{"compound": "orthorhombic indium(II) sulfide", "space_group": "Pnnm", "method": "PET-OMAD-S (machine-learned potential)", "bulk modulus [GPa]": 32}
{"compound": "In2Zn2Sc3Lu", "space_group": "I4mm", "method": "PET-OMAD-S (machine-learned potential)", "bulk modulus [GPa]": 72}